When a Ga atom (bonded to 4 O; 3.49 Å from the defect) at an O vacancy holding one H (charge +1; as H on metal; the missing O was bonded to 1 In, 1 Ga and 1 Zn; nearest metals Ga at 1.8 Å, Zn at 2.1 Å, In at 2.4 Å, Zn at 3.0 Å and Ga at 3.5 Å) in a-InGaZnO₄ is calculated with LAK on r2SCAN geometries (remark: such values missed their lab check; a learned potential made the glass; includes a lasting rearrangement of the glass), the ⁷¹Ga C_Q is -14.7 MHz.